Relaxed structures from a DFT study of P on Os's site at the I2 stacking fault on (0001) in Os (P63/mmc)

They can include metastable forms and reference structures, such as a clean host or a free molecule. Learned potentials proposed many of the starting structures, and made any amorphous part.

A guest at one site (Os143P), relaxed in r2SCAN:
144
Lattice="8.2144 -4.7426 0 0 9.4852 0 -1.3691 -0.7904 25.9871" pbc="T T T"
P 8.076 4.663 0.048
Os 6.843 -3.95 2.115
Os 2.739 -1.578 2.11
Os 5.476 -1.584 2.119
Os 1.363 0.787 2.108
Os 4.106 0.796 2.118
Os 6.846 0.788 2.118
Os 0.003 3.161 2.11
Os 2.742 3.158 2.118
Os 5.479 3.163 2.114
Os 1.366 5.534 2.119
Os 4.105 5.535 2.118
Os 0.001 7.901 2.115
Os 4.107 -2.371 4.272
Os 6.848 -2.369 4.28
Os 0 0 4.25
Os 2.737 0 4.271
Os 5.475 0 4.276
Os 1.369 2.37 4.271
Os 4.108 2.372 4.274
Os 6.844 2.371 4.278
Os 0.001 4.742 4.272
Os 2.737 4.742 4.276
Os 5.475 4.742 4.278
Os 1.372 7.115 4.28
Os 6.847 -3.951 6.442
Os 2.739 -1.578 6.434
Os 5.478 -1.579 6.442
Os 1.369 0.791 6.443
Os 4.108 0.79 6.441
Os 6.846 0.792 6.443
Os 0.003 3.161 6.434
Os 2.738 3.163 6.441
Os 5.479 3.163 6.434
Os 1.372 5.533 6.442
Os 4.109 5.533 6.443
Os 0.002 7.906 6.442
Os 4.108 -2.369 8.582
Os 6.848 -2.369 8.586
Os 0.002 0.001 8.575
Os 2.74 0 8.585
Os 5.478 0.001 8.581
Os 1.37 2.373 8.585
Os 4.111 2.373 8.582
Os 6.846 2.374 8.584
Os 0.003 4.742 8.582
Os 2.74 4.744 8.581
Os 5.479 4.742 8.584
Os 1.372 7.116 8.586
Os 6.84 -3.947 10.745
Os 2.733 -1.583 10.742
Os 5.476 -1.584 10.742
Os 1.37 0.791 10.75
Os 4.104 0.792 10.743
Os 6.846 0.792 10.744
Os -0.004 3.158 10.742
Os 2.738 3.158 10.743
Os 5.471 3.158 10.742
Os 1.366 5.534 10.742
Os 4.109 5.533 10.744
Os 0.001 7.897 10.745
Os 5.479 -3.158 12.996
Os 1.373 -0.784 12.998
Os 4.116 -0.785 13.002
Os 6.85 -0.782 13.001
Os 0.007 1.582 12.998
Os 2.74 1.582 12.996
Os 5.484 1.581 12.998
Os 1.378 3.957 13.002
Os 4.111 3.959 12.998
Os 6.855 3.958 13.011
Os 0.004 6.325 12.996
Os 2.747 6.323 13.001
Os 4.108 -2.37 15.162
Os 6.847 -2.37 15.162
Os 0.002 0.001 15.159
Os 2.74 0.001 15.162
Os 5.478 0.001 15.161
Os 1.371 2.372 15.162
Os 4.11 2.373 15.162
Os 6.847 2.372 15.158
Os 0.001 4.743 15.162
Os 2.74 4.744 15.161
Os 5.478 4.744 15.158
Os 1.371 7.115 15.162
Os 5.48 -3.16 17.298
Os 1.371 -0.79 17.298
Os 4.11 -0.789 17.303
Os 6.848 -0.79 17.302
Os 0.001 1.582 17.298
Os 2.743 1.584 17.301
Os 5.478 1.583 17.298
Os 1.372 3.954 17.303
Os 4.11 3.953 17.298
Os 6.848 3.954 17.313
Os 0.004 6.326 17.298
Os 2.739 6.326 17.302
Os 4.112 -2.369 19.47
Os 6.85 -2.372 19.481
Os 0.005 0.003 19.471
Os 2.741 0.003 19.47
Os 5.481 0.004 19.469
Os 1.373 2.373 19.47
Os 4.115 2.376 19.481
Os 6.85 2.373 19.471
Os 0.004 4.745 19.47
Os 2.744 4.745 19.469
Os 5.48 4.746 19.471
Os 1.371 7.118 19.481
Os 5.481 -3.16 21.631
Os 1.374 -0.787 21.631
Os 4.112 -0.789 21.625
Os 6.85 -0.788 21.633
Os 0.005 1.584 21.631
Os 2.744 1.584 21.632
Os 5.482 1.584 21.631
Os 1.373 3.955 21.625
Os 4.112 3.956 21.631
Os 0.004 6.327 21.631
Os 2.742 6.327 21.633
Os 6.85 3.955 21.65
Os 4.109 -2.368 23.779
Os 6.851 -2.374 23.787
Os 0 0 23.777
Os 2.744 0.005 23.78
Os 5.479 -0.001 23.782
Os 1.377 2.374 23.78
Os 4.117 2.377 23.785
Os 6.852 2.384 23.785
Os 0.003 4.743 23.779
Os 2.738 4.745 23.782
Os 5.491 4.742 23.785
Os 1.369 7.12 23.787
Os 2.748 -3.161 25.944
Os 5.483 -3.126 25.944
Os 1.391 -0.799 25.942
Os 4.098 -0.797 25.946
Os 0.003 1.604 25.942
Os 2.74 1.582 25.944
Os 5.458 1.574 25.945
Os 1.359 3.947 25.946
Os 4.092 3.94 25.945
Os -1.364 3.96 25.944
Os 0.034 6.311 25.944

A guest at one site (Os143P), relaxed in r2SCAN:
144
Lattice="8.2144 -4.7426 0 0 9.4852 0 -1.3691 -0.7904 25.9871" pbc="T T T"
Os 6.826 -3.945 2.117
Os 2.731 -1.617 2.116
Os 5.466 -1.582 2.115
Os 4.121 0.802 2.116
Os 6.856 0.796 2.116
P 1.522 0.878 2.116
Os -0.035 3.173 2.116
Os 2.756 3.167 2.116
Os 5.474 3.16 2.115
Os 1.363 5.524 2.115
Os 4.117 5.54 2.116
Os -0.003 7.883 2.117
Os 4.104 -2.372 4.281
Os 6.844 -2.378 4.273
Os -0.001 -0.001 4.283
Os 2.729 -0.002 4.276
Os 5.476 -0.002 4.279
Os 1.363 2.364 4.276
Os 4.099 2.367 4.276
Os 6.839 2.371 4.28
Os -0.002 4.74 4.281
Os 2.736 4.743 4.279
Os 5.473 4.737 4.28
Os 1.363 7.116 4.273
Os 6.844 -3.953 6.443
Os 2.734 -1.583 6.446
Os 5.474 -1.584 6.44
Os 1.366 0.789 6.422
Os 4.104 0.79 6.445
Os 6.844 0.789 6.447
Os -0.004 3.159 6.446
Os 2.736 3.159 6.445
Os 5.473 3.16 6.443
Os 1.366 5.532 6.44
Os 4.106 5.533 6.447
Os -0.002 7.903 6.443
Os 4.105 -2.373 8.584
Os 6.844 -2.373 8.576
Os -0.001 -0.001 8.583
Os 2.735 -0.001 8.584
Os 5.473 -0.001 8.584
Os 1.367 2.369 8.584
Os 4.104 2.369 8.576
Os 6.845 2.371 8.584
Os -0.002 4.741 8.584
Os 2.736 4.74 8.584
Os 5.475 4.742 8.584
Os 1.367 7.114 8.576
Os 6.842 -3.962 10.75
Os 5.466 -1.579 10.743
Os 1.36 0.785 10.73
Os 4.103 0.781 10.75
Os 6.837 0.785 10.741
Os 2.728 3.162 10.75
Os 5.475 3.161 10.747
Os 1.365 5.523 10.743
Os 4.098 5.528 10.741
Os -0.01 7.906 10.75
Os 2.737 -1.583 10.752
Os -0.002 3.161 10.752
Os 5.482 -3.161 13.003
Os 1.375 -0.799 13.002
Os 4.106 -0.792 12.995
Os 6.85 -0.797 12.999
Os -0.005 1.59 13.002
Os 2.742 1.583 13.004
Os 5.472 1.586 12.998
Os 4.11 3.946 12.998
Os 1.368 3.951 12.995
Os 6.842 3.95 12.995
Os 0.004 6.328 13.003
Os 2.735 6.33 12.999
Os 4.104 -2.374 15.162
Os 6.842 -2.374 15.161
Os -0.003 -0.002 15.166
Os 2.734 -0.001 15.162
Os 5.472 -0.003 15.163
Os 1.366 2.368 15.162
Os 4.103 2.369 15.162
Os 6.843 2.369 15.161
Os -0.004 4.741 15.162
Os 2.734 4.74 15.163
Os 5.473 4.741 15.161
Os 1.365 7.112 15.161
Os 5.473 -3.164 17.305
Os 1.366 -0.792 17.301
Os 4.104 -0.792 17.302
Os 6.842 -0.792 17.303
Os -0.003 1.579 17.301
Os 2.735 1.579 17.305
Os 5.474 1.578 17.303
Os 1.366 3.95 17.302
Os 4.104 3.951 17.303
Os 6.843 3.95 17.299
Os -0.004 6.322 17.305
Os 2.735 6.321 17.303
Os 4.106 -2.373 19.472
Os 6.843 -2.374 19.467
Os -0.002 -0.001 19.484
Os 2.735 0 19.469
Os 5.474 -0.001 19.475
Os 1.368 2.369 19.469
Os 4.105 2.37 19.47
Os 6.845 2.371 19.469
Os -0.002 4.743 19.472
Os 2.737 4.741 19.475
Os 5.476 4.742 19.469
Os 1.366 7.113 19.467
Os 5.475 -3.164 21.642
Os 1.367 -0.792 21.633
Os 4.105 -0.791 21.63
Os 6.843 -0.792 21.631
Os -0.002 1.58 21.633
Os 2.735 1.579 21.642
Os 5.476 1.58 21.631
Os 1.368 3.95 21.63
Os 4.107 3.952 21.631
Os 6.845 3.952 21.633
Os -0.002 6.323 21.642
Os 2.736 6.322 21.631
Os 4.105 -2.373 23.79
Os 6.841 -2.374 23.784
Os -0.002 -0.001 23.808
Os 2.736 -0.001 23.785
Os 5.475 -0.001 23.785
Os 1.367 2.37 23.785
Os 4.105 2.37 23.788
Os 6.844 2.371 23.789
Os -0.003 4.741 23.79
Os 2.737 4.742 23.785
Os 5.475 4.741 23.789
Os 1.365 7.111 23.784
Os 5.476 -3.167 25.95
Os -1.367 -0.789 25.943
Os 1.363 -0.792 25.946
Os 4.107 -0.792 25.944
Os 6.845 -0.792 25.942
Os -0.004 1.576 25.946
Os 2.731 1.577 25.946
Os 5.471 1.581 25.943
Os 4.105 3.947 25.943
Os 1.368 3.953 25.944
Os -0.005 6.326 25.95
Os 2.737 6.324 25.942

A guest at one site (Os143P), relaxed in r2SCAN:
144
Lattice="8.2144 -4.7426 0 0 9.4852 0 -1.3691 -0.7904 25.9871" pbc="T T T"
Os 6.842 -3.955 2.118
Os 2.733 -1.583 2.115
Os 5.472 -1.584 2.118
Os 1.365 0.788 2.137
Os 4.103 0.788 2.116
Os 6.842 0.789 2.111
Os -0.004 3.158 2.115
Os 2.734 3.159 2.116
Os 5.472 3.159 2.116
Os 1.365 5.531 2.118
Os 4.104 5.531 2.111
Os -0.004 7.903 2.118
Os 4.105 -2.372 4.27
Os 6.843 -2.377 4.276
Os -0.001 -0.001 4.27
Os 2.727 -0.001 4.277
Os 5.475 -0.003 4.273
Os 1.363 2.362 4.277
Os 4.1 2.367 4.273
Os 6.837 2.371 4.271
Os -0.002 4.741 4.27
Os 2.735 4.743 4.273
Os 5.472 4.736 4.271
Os 1.363 7.114 4.276
Os 6.826 -3.945 6.44
Os 2.733 -1.619 6.442
Os 5.468 -1.582 6.443
Os 4.122 0.803 6.441
Os 6.858 0.796 6.444
Os -0.036 3.176 6.442
Os 2.756 3.168 6.441
Os 5.472 3.159 6.444
Os 1.364 5.526 6.443
Os 4.118 5.541 6.444
Os -0.003 7.884 6.44
P 1.524 0.88 6.483
Os 4.109 -2.371 8.588
Os 6.846 -2.376 8.581
Os 0.008 0.004 8.58
Os 2.732 0 8.58
Os 5.479 -0.002 8.586
Os 1.366 2.366 8.58
Os 4.103 2.369 8.586
Os 6.841 2.372 8.588
Os 0.001 4.744 8.588
Os 2.738 4.746 8.586
Os 5.475 4.739 8.588
Os 1.366 7.116 8.581
Os 6.841 -3.972 10.746
Os 5.463 -1.579 10.738
Os 1.361 0.786 10.708
Os 5.481 3.164 10.743
Os 1.364 5.52 10.738
Os -0.019 7.91 10.746
Os 2.748 -1.577 10.754
Os 4.108 0.769 10.751
Os 6.838 0.785 10.751
Os 0.008 3.169 10.754
Os 2.72 3.173 10.751
Os 4.099 5.529 10.751
Os 5.489 -3.16 12.997
Os 1.371 -0.803 13.004
Os 4.106 -0.789 12.995
Os 6.853 -0.798 12.995
Os -0.01 1.588 13.004
Os 2.753 1.589 13.005
Os 5.467 1.581 12.993
Os 1.37 3.95 12.995
Os 4.103 3.944 12.993
Os 6.849 3.954 12.996
Os 0.008 6.333 12.997
Os 2.735 6.334 12.995
Os 4.105 -2.375 15.162
Os 6.843 -2.373 15.161
Os -0.001 -0.001 15.161
Os 2.734 -0.001 15.158
Os 5.475 -0.002 15.163
Os 1.366 2.368 15.158
Os 4.105 2.37 15.161
Os 6.842 2.368 15.161
Os -0.004 4.742 15.162
Os 2.736 4.742 15.163
Os 5.472 4.741 15.161
Os 1.366 7.112 15.161
Os 5.474 -3.164 17.302
Os 1.367 -0.791 17.303
Os 4.105 -0.792 17.299
Os 6.842 -0.791 17.302
Os -0.002 1.579 17.303
Os 2.734 1.578 17.302
Os 5.474 1.578 17.301
Os 1.367 3.95 17.299
Os 4.104 3.952 17.301
Os 6.844 3.951 17.299
Os -0.003 6.323 17.302
Os 2.736 6.321 17.302
Os 4.106 -2.372 19.471
Os 6.843 -2.372 19.469
Os -0.002 -0.001 19.477
Os 2.737 -0.001 19.469
Os 5.474 -0.002 19.472
Os 1.368 2.371 19.469
Os 4.106 2.371 19.468
Os 6.844 2.371 19.47
Os -0.001 4.742 19.471
Os 2.736 4.741 19.472
Os 5.475 4.741 19.47
Os 1.367 7.113 19.469
Os 5.474 -3.163 21.632
Os 1.368 -0.792 21.63
Os 4.105 -0.792 21.632
Os 6.844 -0.791 21.632
Os -0.002 1.58 21.63
Os 2.737 1.58 21.632
Os 5.474 1.58 21.631
Os 1.367 3.951 21.632
Os 4.106 3.951 21.631
Os 6.844 3.951 21.629
Os -0.002 6.322 21.632
Os 2.737 6.323 21.632
Os 4.105 -2.373 23.788
Os 6.842 -2.374 23.783
Os -0.002 -0.001 23.796
Os 2.735 0 23.784
Os 5.474 -0.001 23.789
Os 1.367 2.368 23.784
Os 4.104 2.369 23.786
Os 6.844 2.37 23.784
Os -0.003 4.742 23.788
Os 2.736 4.741 23.789
Os 5.475 4.742 23.784
Os 1.365 7.112 23.783
Os 1.366 -0.793 25.948
Os 4.103 -0.792 25.947
Os 6.842 -0.792 25.946
Os -0.003 1.579 25.948
Os 5.474 1.58 25.947
Os 1.366 3.949 25.947
Os 4.105 3.951 25.947
Os 6.843 3.951 25.947
Os 2.735 6.322 25.946
Os 5.474 -3.165 25.956
Os 2.733 1.578 25.956
Os -0.003 6.323 25.956

A guest at one site (Os143P), relaxed in r2SCAN:
144
Lattice="8.2144 -4.7426 0 0 9.4852 0 -1.3691 -0.7904 25.9871" pbc="T T T"
Os 6.844 -3.953 2.119
Os 2.734 -1.58 2.128
Os 5.475 -1.582 2.115
Os 1.368 0.79 2.117
Os 4.105 0.79 2.115
Os 6.844 0.79 2.113
Os -0.001 3.158 2.128
Os 2.737 3.16 2.115
Os 5.478 3.163 2.129
Os 1.367 5.532 2.115
Os 4.107 5.532 2.113
Os -0.001 7.903 2.119
Os 4.106 -2.371 4.281
Os 6.845 -2.37 4.273
Os -0.002 -0.001 4.298
Os 2.738 0 4.275
Os 5.474 -0.002 4.274
Os 1.369 2.371 4.275
Os 4.107 2.371 4.279
Os 6.844 2.369 4.275
Os 0 4.741 4.281
Os 2.736 4.741 4.274
Os 5.474 4.743 4.275
Os 1.37 7.113 4.273
Os 6.853 -3.955 6.436
Os 2.733 -1.575 6.445
Os 5.475 -1.581 6.439
Os 1.363 0.787 6.431
Os 4.107 0.791 6.44
Os 6.842 0.787 6.44
Os 0.002 3.155 6.445
Os 2.739 3.161 6.44
Os 5.484 3.166 6.442
Os 1.369 5.532 6.439
Os 4.102 5.532 6.44
Os 0.001 7.912 6.436
Os 4.112 -2.372 8.579
Os 6.855 -2.344 8.587
P -0.154 -0.089 8.615
Os 2.745 -0.011 8.587
Os 5.465 -0.008 8.583
Os 1.363 2.382 8.587
Os 4.109 2.372 8.578
Os 6.827 2.369 8.588
Os 0.002 4.747 8.579
Os 2.726 4.737 8.583
Os 5.466 4.728 8.588
Os 1.397 7.108 8.587
Os 2.72 -1.574 10.74
Os 5.47 -1.599 10.747
Os 4.095 0.804 10.745
Os 6.855 0.79 10.744
Os -0.003 3.143 10.74
Os 2.744 3.145 10.745
Os 5.481 3.165 10.748
Os 1.351 5.536 10.747
Os 4.111 5.542 10.744
Os 6.811 -3.932 10.774
Os 1.41 0.814 10.79
Os 0 7.865 10.774
Os 5.483 -3.17 12.964
Os 1.355 -0.777 12.996
Os 4.127 -0.785 13.009
Os 6.837 -0.775 13.006
Os 0.004 1.562 12.996
Os 2.713 1.566 12.957
Os 5.478 1.567 13.007
Os 1.384 3.967 13.009
Os 4.096 3.961 13.007
Os 6.861 3.961 13.003
Os -0.004 6.333 12.964
Os 2.748 6.308 13.006
Os 4.104 -2.371 15.162
Os 6.84 -2.374 15.163
Os -0.001 -0.001 15.167
Os 2.738 0 15.161
Os 5.474 -0.001 15.158
Os 1.369 2.371 15.161
Os 4.107 2.371 15.166
Os 6.846 2.369 15.162
Os -0.001 4.739 15.162
Os 2.737 4.741 15.158
Os 5.475 4.744 15.162
Os 1.364 7.11 15.163
Os 5.475 -3.161 17.298
Os 1.37 -0.793 17.301
Os 4.106 -0.791 17.309
Os 6.845 -0.792 17.305
Os -0.002 1.583 17.301
Os 2.737 1.58 17.296
Os 5.475 1.581 17.304
Os 1.368 3.951 17.309
Os 4.107 3.951 17.304
Os 6.842 3.95 17.305
Os 0 6.322 17.298
Os 2.737 6.323 17.305
Os 4.107 -2.372 19.471
Os 6.846 -2.373 19.475
Os -0.001 -0.001 19.467
Os 2.737 0.001 19.47
Os 5.476 0 19.461
Os 1.37 2.37 19.47
Os 4.108 2.372 19.475
Os 6.846 2.372 19.472
Os 0 4.742 19.471
Os 2.738 4.743 19.461
Os 5.477 4.743 19.472
Os 1.368 7.115 19.475
Os 5.476 -3.161 21.628
Os 1.369 -0.791 21.631
Os 4.107 -0.79 21.634
Os 6.845 -0.791 21.632
Os 0 1.581 21.631
Os 2.739 1.581 21.628
Os 5.476 1.58 21.631
Os 1.369 3.952 21.634
Os 4.106 3.952 21.631
Os 6.845 3.952 21.641
Os 0.001 6.323 21.628
Os 2.738 6.323 21.632
Os 4.106 -2.372 23.789
Os 6.844 -2.372 23.791
Os 0 0 23.782
Os 2.737 0.001 23.788
Os 5.476 0 23.785
Os 1.369 2.37 23.788
Os 4.108 2.371 23.792
Os 6.845 2.371 23.785
Os -0.001 4.742 23.789
Os 2.737 4.742 23.785
Os 5.476 4.743 23.785
Os 1.368 7.113 23.791
Os 5.477 -3.162 25.943
Os 1.367 -0.791 25.944
Os 6.844 -0.792 25.948
Os -0.002 1.58 25.944
Os 2.739 1.581 25.946
Os 5.475 1.582 25.945
Os 4.107 3.95 25.945
Os 0 6.324 25.943
Os 2.736 6.323 25.948
Os 4.106 -0.791 25.951
Os 1.368 3.951 25.951
Os 6.845 3.952 25.958

A guest at one site (Os143P), relaxed in r2SCAN:
144
Lattice="8.2144 -4.7426 0 0 9.4852 0 -1.3691 -0.7904 25.9871" pbc="T T T"
Os 6.844 -3.953 2.115
Os 2.736 -1.582 2.113
Os 5.475 -1.583 2.118
Os 1.367 0.789 2.128
Os 4.104 0.79 2.114
Os 6.842 0.789 2.12
Os -0.002 3.16 2.113
Os 2.736 3.159 2.114
Os 5.472 3.16 2.116
Os 1.367 5.533 2.118
Os 4.104 5.531 2.12
Os -0.002 7.904 2.115
Os 4.104 -2.371 4.278
Os 6.844 -2.371 4.288
Os -0.002 -0.001 4.275
Os 2.736 0 4.277
Os 5.473 -0.001 4.278
Os 1.368 2.369 4.277
Os 4.104 2.369 4.29
Os 6.841 2.369 4.276
Os -0.001 4.74 4.278
Os 2.736 4.74 4.278
Os 5.472 4.74 4.276
Os 1.369 7.113 4.288
Os 6.845 -3.953 6.435
Os 2.737 -1.575 6.447
Os 5.479 -1.584 6.449
Os 4.099 0.788 6.447
Os 6.842 0.789 6.44
Os 0.005 3.158 6.447
Os 2.731 3.156 6.447
Os 1.367 5.537 6.449
Os 4.105 5.531 6.44
Os -0.001 7.904 6.435
Os 1.368 0.79 6.455
Os 5.472 3.159 6.451
Os 4.11 -2.374 8.577
Os 6.858 -2.376 8.592
Os -0.003 -0.002 8.578
Os 2.727 0.009 8.606
Os 5.475 -0.002 8.572
Os 1.371 2.358 8.606
Os 4.094 2.364 8.601
Os 6.846 2.368 8.576
Os -0.001 4.747 8.577
Os 2.736 4.742 8.572
Os 5.474 4.745 8.576
Os 1.371 7.127 8.592
Os 5.482 -1.57 10.739
Os 6.811 0.762 10.737
Os 5.48 3.164 10.744
Os 1.381 5.532 10.739
Os 4.065 5.517 10.737
Os 6.788 -3.964 10.755
Os 2.787 -1.628 10.755
P 1.106 0.639 10.754
Os 4.182 0.78 10.761
Os -0.017 3.228 10.755
Os 2.767 3.231 10.761
Os -0.039 7.861 10.755
Os 5.505 -3.148 13.003
Os 1.378 -0.817 13.004
Os 4.088 -0.776 12.981
Os 6.855 -0.81 12.999
Os -0.018 1.602 13.004
Os 2.786 1.608 13.012
Os 5.468 1.599 13
Os 1.372 3.929 12.981
Os 4.118 3.936 13
Os 6.859 3.96 12.996
Os 0.027 6.341 13.003
Os 2.726 6.342 12.999
Os 6.851 -2.374 15.144
Os 4.1 2.367 15.145
Os 1.37 7.121 15.144
Os 4.108 -2.371 15.161
Os 0.004 0.002 15.161
Os 2.737 0.003 15.16
Os 5.479 -0.001 15.164
Os 1.371 2.369 15.16
Os 6.847 2.371 15.164
Os 0.001 4.743 15.161
Os 2.738 4.745 15.164
Os 5.477 4.745 15.164
Os 5.477 -3.16 17.301
Os 1.37 -0.789 17.305
Os 4.107 -0.789 17.295
Os 6.845 -0.791 17.299
Os 0.001 1.581 17.305
Os 2.737 1.58 17.311
Os 5.476 1.582 17.298
Os 1.37 3.952 17.295
Os 4.108 3.952 17.298
Os 6.849 3.954 17.295
Os 0.002 6.324 17.301
Os 2.738 6.324 17.299
Os 4.109 -2.371 19.47
Os 6.846 -2.37 19.465
Os 0 0 19.473
Os 2.74 0 19.469
Os 5.477 0 19.472
Os 1.37 2.373 19.469
Os 4.109 2.372 19.465
Os 6.847 2.372 19.469
Os 0.001 4.744 19.47
Os 2.739 4.743 19.472
Os 5.478 4.743 19.469
Os 1.37 7.114 19.465
Os 5.477 -3.161 21.632
Os 1.37 -0.79 21.632
Os 4.109 -0.79 21.625
Os 6.846 -0.79 21.63
Os 0.001 1.581 21.632
Os 2.739 1.581 21.634
Os 5.477 1.581 21.629
Os 1.37 3.953 21.625
Os 4.108 3.953 21.629
Os 6.846 3.953 21.627
Os 0.001 6.324 21.632
Os 2.739 6.324 21.63
Os 4.107 -2.371 23.788
Os 6.844 -2.371 23.784
Os -0.001 0 23.792
Os 2.739 -0.001 23.786
Os 5.475 -0.001 23.79
Os 1.369 2.372 23.786
Os 4.107 2.371 23.784
Os 6.845 2.371 23.786
Os 0 4.743 23.788
Os 2.737 4.742 23.79
Os 5.475 4.742 23.786
Os 1.369 7.113 23.784
Os 5.475 -3.163 25.949
Os 1.368 -0.791 25.945
Os 4.106 -0.791 25.947
Os 6.844 -0.791 25.949
Os -0.001 1.58 25.945
Os 5.476 1.58 25.948
Os 1.368 3.951 25.947
Os 4.107 3.952 25.948
Os 6.845 3.952 25.943
Os -0.002 6.323 25.949
Os 2.737 6.323 25.949
Os 2.736 1.58 25.95
